| formula | symmetry | system | functional | result |
|---|---|---|---|---|
| MgZnPI | - | nanosheet, uniaxial strain of +1% in the sheet plane, transverse to the shortest primitive vector | LDA | mean distance to the nearest neighbour 2.469 Å; height between the outermost atoms 4.041 Å; shortest distance from I to its first shell of neighbours 2.847 Å; longest distance from I to its first shell of neighbours 2.852 Å; transverse strain in the plane -0.370 % |
| Ag3SnP7 | P21/m | +3% biaxial strain in the (001) plane, other dimensions held | r²SCAN | mean distance to the nearest neighbour 2.338 Å; shortest distance from Sn to its first shell of neighbours 2.679 Å; longest distance from Sn to its first shell of neighbours 2.920 Å |
| RuNi | R-3m | +3% biaxial strain in the (0001) plane, other dimensions held | r²SCAN | mean distance to the nearest neighbour 2.594 Å; shortest distance from Ru to its first shell of neighbours 2.594 Å; longest distance from Ru to its first shell of neighbours 2.679 Å |
| monoclinic GeZnO2 | P2_1/m | cell parameters taken from SnZnO2 | rVV10 | mean distance to the nearest neighbour 2.054 Å; mean distance from the Ge site to its 4 nearest neighbours 2.110 Å |
| hexagonal ZrSiO4 | P-6m2 | cell parameters taken from GeSiO4 | r²SCAN | mean distance to the nearest neighbour 1.584 Å; mean distance from the Zr site to its 4 nearest neighbours 1.808 Å |
| tetragonal ordered Ga0.5Al0.5Sb | P-4m2 | biaxially strained by -3% in the (001) plane, cell otherwise fixed | PBE | mean distance to the nearest neighbour 2.640 Å; shortest distance from Al to its first shell of neighbours 2.644 Å; longest distance from Al to its first shell of neighbours 2.644 Å |
| orthorhombic CsCu2Br3 | Cmcm | cell parameters taken from CsCu2I3 | PBEsol | mean distance to the nearest neighbour 2.667 Å; mean distance from the Br site to its first shell of neighbours 2.480 Å |
| rhombohedral Li8HfO6 | R-3 | cell parameters taken from Li8CeO6 | PBEsol | mean distance to the nearest neighbour 1.992 Å; mean distance from the Hf site to its 6 nearest neighbours 2.126 Å |